First-principles data

We ran r2SCAN+rVV10 on a perovskite cell of 8 SrZrO3 units with co-substitution of 1 Zr by In and 1 O by F (lowest arrangement found, stress-free, space group P1, pseudocubic axes a ≤ b ≤ c) (remark: this method missed its lab check) and found that its a-axis soft-mode frequency is 216 cm⁻¹, its frequency of the b-polarised soft phonon is 216 cm⁻¹, its soft-mode frequency along the c axis is 116 cm⁻¹, its Δε_soft/ε_ion along a is 0.19, its soft-mode fraction of the ionic dielectric constant along b is 0.18 and its c-axis soft-mode contribution normalized to the c-axis ionic dielectric constant is 0.12.

When a Zn atom (bonded to 4 O; 3.27 Å from the defect) at an O vacancy (charge +2; the missing O was bonded to 2 Ga and 1 Zn; nearest metals Zn at 1.9 Å, Ga at 1.9 Å, Ga at 3.0 Å, Zn at 3.3 Å and Ga at 3.5 Å) in amorphous Ga-Zn oxide (Ga:Zn = 2:1) is calculated with r2SCAN (remark: not checked against measurements; a learned potential made the glass; without the cell's charged background, about 0.2 eV higher per unit of positive charge; with the core hole its sign may differ), the Zn 1s binding energy shift without final-state effects, relative to the Zn average in the defect-free film is -0.06 eV and the initial-state Zn 1s core-level binding energy shift relative to the same atom in the defect-free structure is 0.11 eV.

When the vacancy-Si pair (v_O–Si_Al) in rhombohedral perovskite LaAlO3 (in its lowest form at each charge) is calculated with DD-r2SCAN (remark: rough, as the host's stress is far from linear; the pair may not be bound; not checked against measurements), the rate of change with pressure of ET − EV for the (+3/+2) level is -13 meV/GPa and the pressure coefficient of EC − ε(+3/+2) is 4 meV/GPa.

When the reaction Al(hfac)I* → AlI* + hfac* on Al/Cu-terminated θ-CuAl2(101) (hfac: hexafluoroacetylacetonate) is calculated with harmonic transition-state theory on r2SCAN+rVV10//rev-vdW-DF2 (remark: the same calculation in rev-vdW-DF2 missed its lab check on barriers; the surface itself rearranges), the log10 of the forward rate coefficient in s⁻¹ at 200 °C is -1.6, the log10 of the forward rate coefficient in s⁻¹ at 300 °C is 1.1, the log10 of the forward rate coefficient in s⁻¹ at 400 °C is 2.9 and the base-10 logarithm of the per-site reverse rate constant in s⁻¹ at 300 °C and unit coverages is 7.1.

We ran r2SCAN on the vacancy-Mn pair (v_Ag–Mn_Ag) in face-centered cubic Ag (in the lowest form on its migration path) (remark: a rival form or path lies close; the same calculation in PBEsol missed its lab check) and found that its algebraically smallest eigenvalue of Pij, the elastic dipole tensor (positive if the crystal expands) is -4.5 eV, its middle principal value of the elastic dipole tensor Pij (positive = expands the crystal) is -4.3 eV and its P1 (elastic dipole principal values ordered P1 ≥ P2 ≥ P3, positive for dilatation of the crystal) is -4.3 eV.

When lithium interstitial at the Lomer edge dislocation in cubic Ge (Fd-3m, cubic) (Burgers vector 1/2⟨110⟩, line along ⟨110⟩, glide plane (001), core structure: 5/7 ring, one defect per 16.1 Å of line) is calculated with r2SCAN (remark: the crystal between the cell's cores is strongly sheared), the dNN(Li) at the dislocation core, q = +1 is 2.86 Å, the Loewdin partial charge of the lithium atom at the dislocation core, for overall defect charge +1 is 0.75 e, the lowest-energy site to core center distance (q = +1) is 0.9 Å and the excess Voronoi volume, in the undecorated dislocation core, of the lowest-energy site for defect charge +1 is 10.2 %.

We ran ωB97M-V/SMD//B3LYP-D4 on the splitting of Si(CH3)2(NH2)-NHSiH3 (model cluster for SiCN) at its Si–N bond by the OH⁻ anion together with the N(CH3)4⁺ cation in aqueous medium (3 further explicit waters, etchant at 1 mol/L, its parts already together, associative path) (remark: this method missed its lab check) and found that its electronic energy ΔE of the prereaction complex referenced to the free reactants is -49.8 kJ/mol, its Eel(TS1, Si-O formation) − Eel(separated reactants) is -11.5 kJ/mol, its electronic energy of the intermediate adduct with respect to the isolated reactants is -19.4 kJ/mol, its electronic energy ΔEel of the second TS (H transfer with rupture of the Si–N bond) referenced to the infinitely separated reactants is 8.8 kJ/mol and its electronic energy of the product complex relative to the isolated reactants is -93.1 kJ/mol.

We ran PBE0-D3(BJ) on r2SCAN+rVV10 geometries on the reaction Si-O + HBr → Si-Br + H-O of one molecule with one Si-O bond in Si42C10O64 model of amorphous silicon oxycarbide containing 9 at.% carbon and no hydrogen (at one 1.63 Å bond picked as typical, with the attacked Si bonded to 4 O, and the leaving O to 2 Si at an angle of 134° to the bond) (remark: the glass is a bond-switching model) and found that its calculated zone-center band gap of the bare supercell before adding the molecule is 7.16 eV and its calculated Γ-point electronic gap of the cell in the initial state (molecule in place, not yet reacted) is 6.87 eV.

When 2-atom Fe cluster on H-passivated Si(111) with one H per surface Si atom (lowest form found, including any reaction with the surface) is calculated with r2SCAN+rVV10 (remark: this method missed its lab check; an atom lies within the surface; the lowest form lies wholly beneath the top layer; it reacts with the surface, and a lower structure may well be missing), the energy released per atom when isolated adatoms aggregate into the cluster (positive if exothermic) is 0.08 eV, the ΔE per atom relative to bulk metal is 1.60 eV and the binding energy per atom relative to free atoms (positive = bound) is 3.29 eV.

When SiH3 adsorbed on Ir(111) precovered with 1.9 hfac per nm² (1.61 nm² cell, hfac: hexafluoroacetylacetonate) is calculated with RPBE//rev-vdW-DF2 (remark: the same calculation in rev-vdW-DF2 missed its lab check on clean surfaces; a bond is so stretched that an adsorbate may be little more than its pieces; an adsorbed state may be short-lived), the ΔE_form (ref. SiH4(g) and H2(g)) is -0.60 eV.

When an N atom (in C2H6N; bonded to 2 C, and to 2 Zn of the surface) of the adsorbed product of the step ZrCp(NMe2)3 → Zr(C5H5)(NMe2)2* + NMe2* on bare w-ZnO(10-10) (coverage 0.75 per nm²) is calculated with r2SCAN+rVV10 (remark: the product may have lower forms), the interatomic distance between bonded N and C atoms is 1.46 Å, the adsorbate–surface N–Zn bond length is 2.06 Å and the height above the topmost non-hydrogen atom of the adsorbate-free surface is 1.6 Å.

When perovskite BaTiO3 with 1 Mg for Ti and 2 Nb for Ti in 8 formula units (lowest arrangement found, stress-free, space group Cm, pseudocubic axes a ≤ b ≤ c) is calculated with LDA (remark: not checked against measurements; the cell is polar, so this may be a frozen ferroelectric's response; includes local shifts around the defects), the ionic polarisation (point-charge model, formal valences) is 12.3 μC cm⁻².

When the Be-As pair (Be_Ga–As_Ga) in zinc-blende GaAs (charge 0, spin 1/2, about Cs symmetry, nucleus: As with 1 Be at 2.29 Å, 2 Ga at 2.47 Å and 1 As at 2.54 Å, 4.31 Å from the atom with the most spin) is calculated with HSE06, the ⁷⁵As nuclear quadrupole coupling constant is 154 MHz, the η is 0.55, the integrated spin magnetization in the atom's Voronoi volume is 0.177 electrons, the s-orbital spin population in the atom's PAW sphere is 0.006 electrons and the p-orbital spin population in the atom's PAW sphere is 0.093 electrons.

When the Cu(100) slab with a single Co-for-Cu substitution at 3.6 Å depth is calculated with rev-vdW-DF2 (remark: a lower magnetic state may have been missed), the Co height above the topmost atoms of the clean surface is -3.58 Å, the Co offset from the lattice site is 0.03 Å, the Co–Cu nearest-neighbour distance is 2.52 Å, the q_Bader(Co) is -0.01 e and the Δr_max (host atoms) is 0.02 Å.

When the breaking of the Si-C bond by H2O attack on Si(OSiH3)2(OH)-CH3 (a molecular model of low-k organosilicate) in aqueous media (3 further explicit waters, in pure water, an alternative to the lowest path found, dissociative path) is calculated with ωB97M-V/SMD//B3LYP-D4 (remark: this method missed its lab check; rough, as a constrained structure stands in for a saddle), the ΔG‡(25 °C, largest rise from reactants or any earlier minimum) is 212.7 kJ/mol.

When an O atom (bonded to 3 Ga and 1 Zn; to 3 Ga without the defect; 3.60 Å from the defect) at interstitial H (charge -1; as a hydroxyl; nearest metals Ga at 2.3 Å, Zn at 2.4 Å, Zn at 2.6 Å, Zn at 2.7 Å and Zn at 3.0 Å) in amorphous Ga-Zn-O with Ga:Zn = 1:2 is calculated with HSE06 on r2SCAN geometries (remark: such values missed their lab check; a learned potential made the glass; metals trap two of the electrons, and in HSE06 such forms are almost never as stable as charge +1; includes a lasting rearrangement of the glass), the oxygen-17 quadrupolar coupling C_Q is 3.99 MHz.

We ran r2SCAN ΔSCF on HSE06 geometries on a Si atom (bonded to 3 O at 1.66 to 1.70 Å and 1 Si at 2.39 Å; 1.5 Å from the defect's centre; 1.9 Å into the amorphous SiO2 from the interface) at an O vacancy (charge 0; 3.1 Å into the amorphous SiO2 from the interface) in a stack of SiO2 on (11-20) 4H-SiC (remark: atoms' shifts narrowly missed their lab check; one small model of the interface; the frozen core made Si's shifts 12% too large in test molecules) and found that its Si 2p BE shift vs. the same atom without the defect is -0.67 eV.

We ran optB88-vdW//rev-vdW-DF2 on HCOOH* → HCOO* + H* on Mo(110) already carrying 4.5 × 10¹⁴ N(CH3)2/cm² (1.12 nm² cell) (remark: the same calculation in rev-vdW-DF2 missed its lab check on clean surfaces' barriers; the barrier may be too high, as the path starts above the reactants' lowest state; the layer rearranges into a higher form than its reference, and a lower one may exist; any barrier to entering the layer is left out) and found that its transition-state energy relative to the gas-phase reactant is -0.64 eV.

We ran ωB97M-V/SMD//B3LYP-D4 on the aqueous cleavage of the Si-O bond of Si(OH)3-OSi(NH2)3 (a cluster model of silicon oxynitride) by water (helped by H3PO4) (3 further explicit waters, etchant at 1 mol/L, associative path) (remark: this method missed its lab check) and found that its ΔG‡(25 °C, largest rise from reactants or any earlier minimum) is 81.2 kJ/mol, its log10(k_Eyring/s⁻¹) per bond at 25 °C with 1 mol/L etchant is -1.4 and its base-10 logarithm of the second-order rate constant per bond in L/(mol·s) from the Eyring equation at 25 °C and infinite dilution is 1.9.

We ran HSE06 on a Bi substitutional on Sb (Bi_Sb) in cubic ordered AlSb0.125As0.875 (F-43m, cubic) (an ordered alloy, with the pure elements as reservoirs) (remark: not checked against measurements) and found that its E_form (EF at midgap) is 0.74 eV, its favoured charge state with the Fermi energy at the middle of the band gap is 0.00 e and its formation energy at the VBM for charge state 0 is 0.74 eV.

When a surface Si atom (bonded to 3 N, and to F of the adsorbate; 2.1 Å below the adsorbate-free surface's top heavy atom) beside reacted WF6 (split into F5W (on N) and F (on Si)) on amorphous Si3N4 surface with F and NH densities of 4.3 and 4.3 nm⁻², respectively (coverage 0.86 per nm²) is calculated with HSE06 ΔSCF on r2SCAN+rVV10 geometries (remark: its lab check passed, but had no case like this; one small patch, and a learned potential made the glass; the surface is metastable, as it has a lower form; other products may be lower), the Si 2p3/2 core ionization energy (relative to the vacuum level of the surface with no adsorbate, calibrated using one experimental peak) is 107.31 eV and the Si 2p3/2 binding energy shift relative to the substrate peak is 0.22 eV.

When the aqueous cleavage of the Ge-O bond of GeF3-OSi(OH)3 (a cluster model of a silicate of Ge) by HCl (3 further explicit waters, etchant at 1 mol/L, its parts already together, associative path) is calculated with LC-ωPBE-D3(BJ)/SMD//B3LYP-D4 (remark: this method missed its lab check), the Gibbs energy change from the separated reactants to the fifth transition state (Ge–O bond rupture) at 25 °C is -7.2 kJ/mol and the ΔG(separated reactants → product complex) at 25 °C is -38.5 kJ/mol.

We ran HSE06-D3//r2SCAN+rVV10 on OH on the (101) surface of α-cristobalite SiO2 carrying 4.9 Cl atoms per nm² (coverage 0.61 per nm², reacted: its O on 1 Si, Cl came loose from the slab, and in the surface 1 Si-Cl bond opened) (remark: not checked against measurements; other products may be lower) and found that its reactive chemisorption energy, gas-phase reference (negative = exothermic) is -1.20 eV.

We ran rev-vdW-DF2 on the reaction H2O2* → OOH* + H* on Rh(111) precovered with 1.9 (MeCp) per nm² (1.57 nm² cell) (remark: this method missed its lab check on clean surfaces' barriers) and found that its activation energy from the adsorbed reactant is 0.49 eV.